First-principles data

Compound; Symmetry; Method; Hole eff. mass (11° from a) [mₑ]; Effective mass of holes at 11° to the ab-plane normal [mₑ]; Effective mass of holes in the b direction [mₑ]
CsAgTiO3 (cesium silver titanium oxide); C2/c; DFT (r2SCAN); 1.1; 1.7; 12